Calculations on the (100) surface of SiClF3 (P21) with r2SCAN+rVV10 yield a surface energy of 0.1 J/m2.
With HSE, we obtain for rhombohedral Zn2GaCr3Se8 (R-3m) a computed least direct gap of 1.27 eV, a density of 5.53 g/cm³ and an energy above competing phases of 36 meV/atom.
With HSE, we obtain for rhombohedral Mn2FeTaO6 (R3) a volume of 11 Å³/atom.
With r2SCAN+rVV10, we obtain for Al2SiTe (I-42d) a density of 3.32 g/cm³, an energy above competing phases of 41 meV/atom and a cohesive energy of 3.88 eV/atom.
Calculations on tetragonal VTcGa (I4mm) with PBEsol+DMFT at 600 K with a fixed double counting, paramagnetic yield a paramagnet's gap by DMFT of 0.0 eV, a mass enhancement by DMFT of 1.33, an electronic heat capacity coefficient γ by DMFT, per formula unit of 11.1 mJ/(mol K²), a largest instantaneous local moment along one axis by DMFT of 1.87 μB and a paramagnet's largest lasting local moment along one axis by DMFT of 0.38 μB.
Calculations on ABW-type RbAlSiO4 with PBE0 yield a formation energy of -2.9 eV/atom.
Calculations on a (010)-oriented surface of orthorhombic PrSn2 (Cmmm) with r2SCAN+rVV10 yield a work function of 3.5 eV.
With r²SCAN, we obtain for the (010) surface of IrSb2 (P21/c) a surface energy of 1.2 J/m2.
With r2SCAN+U, we obtain for trigonal BaFeTeO6 (P312) a bulk modulus of 93 GPa.
With r²SCAN, we obtain for orthorhombic Ca3Pd4Si4 (Immm) a volume of 18 Å³/atom.
Calculations on cubic RuSe2 with derived from r2SCAN and from the RPA on formation and cohesion (on r2SCAN's orbitals) yield a disagreement between the RPA's formation energy and the functional's of 0.02 eV per atom.
With r²SCAN, we obtain for rhombohedral MgZr3Fe8 (R3m) a formation energy of -0.1 eV/atom.
Calculations on monoclinic FeAlTiO5 (C2/m) with r2SCAN+U yield a density of 4.02 g/cm³ and an energy above competing phases of 59 meV/atom.
With HSE, we obtain for monoclinic BaSi7N10 (Pc) a computed least direct gap of 5.49 eV.
With r²SCAN, we obtain for hexagonal Fe6Ge2Si (P-62m) a shear modulus of 68 GPa and a Young's modulus of 180 GPa.
Calculations on cubic Ti3Rh2Al (Fd-3m) with r²SCAN yield a shear modulus of 68.3 GPa and a Young's modulus of 181 GPa.
Calculations on Sc6Te2Se (C2/m) with r²SCAN yield a magnetic moment of 0.0 μB/atom.
With r2SCAN+DMFT at 600 K with a fixed double counting, paramagnetic, we obtain for Ti4SiC3 MAX phase (double counting: fixed, bands: r2scan, kelvin: 600) a paramagnet's gap by DMFT of 0.0 eV, a mass enhancement by DMFT of 1.10, a lasting local moment by DMFT of 0.06 μB and an instantaneous local moment by DMFT of 1.527 μB.
With r²SCAN, we obtain for the (101) surface of γ-TiAl (P4/mmm) a surface energy of 1.8 J/m2.
With r²SCAN, we obtain for MnCoAl5 (Cmcm) a gain of a spin spiral over the lowest collinear order of 0.0 meV per magnetic atom, a twist of the spin spiral of 0 ° per nm and an angle from collinear of the spiral's nearest spins that turn of 0.00 °.
Calculations on orthorhombic Sr2AgPb2FeO6 (Pnc2) with r2SCAN+U yield a shear modulus of 34 GPa and a Young's modulus of 88 GPa.
With r2SCAN+rVV10, we obtain for orthorhombic KTm2Ag3Se5 (Cmcm) a bulk modulus of 47 GPa.
Calculations on tetragonal ScPd15Pb4 (P4/mmm) with r²SCAN yield a volume of 17 Å³/atom.
Calculations on tetragonal Li2CN2 (I4/mmm) with diffusion Monte Carlo on cohesion (with LDA's fixed nodes) yield a cohesive energy by diffusion Monte Carlo of 4.83 eV per atom.